Task: estimate the DD-PBE0 on HSE06 geometries result for a Co interstitial defect (Co_i) in 4H-silicon carbide (4H polytype, charge +1, spin 1, about C3v symmetry, nucleus: C with 4 Si at 1.89 to 1.95 Å and 1 Co at 2.29 Å, 2.29 Å from the atom with the most spin, mean of 3 alike).
Answer: ¹³C isotropic hyperfine parameter a_iso 20.9 MHz, anisotropic ¹³C HFC A_aniso (A∥ = A_iso + 2A_aniso) 3.38 MHz and spin density integrated over the atom's Voronoi cell 0.046 electrons

Q: What does r2SCAN on HSE06 geometries give for Al on C's site in C in Fd-3m (charge +1, spin 1, about C3v symmetry, nucleus: C with 4 C at 1.49 to 1.56 Å, 1.49 Å from the atom with the most spin, mean of 3 alike) (remark: probably depends on the cell's size; in a test radical the isotropic part was over 25% off the all-electron value)?
A: The ¹³C isotropic hyperfine parameter a_iso is -3.28 MHz and the anisotropic ¹³C HFC A_aniso (A∥ = A_iso + 2A_aniso) is 1.13 MHz.

Task: estimate the DD-PBE0 on HSE06 geometries result for B on Si's site next to C on O's site in α-quartz SiO2 in P3221 (charge -1, spin 1, about C1 symmetry, nucleus: C with 1 B at 1.59 Å and 1 Si at 1.78 Å, part of the defect and with the most spin).
Answer: ¹³C isotropic hyperfine parameter a_iso 91.9 MHz, anisotropic ¹³C HFC A_aniso (A∥ = A_iso + 2A_aniso) -36.9 MHz and spin density integrated over the atom's Voronoi cell 1.694 electrons

Task: estimate the PBEsol on HSE06 geometries result for a C-on-Si substitution (C_Si) in β-silicon nitride (charge -1, spin 1/2, about C1 symmetry, nucleus: C with 3 N at 1.44 to 1.46 Å, part of the defect and with the most spin) (remark: this charge is never the stable one).
Answer: ¹³C isotropic hyperfine parameter a_iso 134 MHz, anisotropic ¹³C HFC A_aniso (A∥ = A_iso + 2A_aniso) 67.1 MHz and spin density integrated over the atom's Voronoi cell 0.554 electrons